First-principles data

Crystal & Symmetry & Case & Functional & Result \\
\hline
Ca$_5$Ge$_3$O$_{11}$ & P$\bar{1}$, No. 2 & - & DFT-r2SCAN & bulk modulus 81 GPa \\
Sc3Zr2Sb3 & P63/mcm & (0001) surface & r²SCAN+rVV10 & surface energy σ 1.43 J/m² \\
ScFe$_2$LuO$_6$ & P3, No. 143 & - & DFT-r2SCAN & r2SCAN BTE mean free path Λ$_{50}$ at 50% thermal conductivity accumulation at 300 K 105.6 nm; proportion of heat-carrying phonon scattering due to four-phonon interactions in an r2SCAN BTE calculation at 300 K 3.9 % \\
NiZnLa$_2$O$_6$ & R$\bar{3}$, No. 148 & - & DFT-r2SCAN & volumetric mass density 7.19 g cm⁻³; E$_{hull}$ (compound itself excluded from the hull) -34 meV/atom; cohesive energy E$_c$ 5.65 eV per atom \\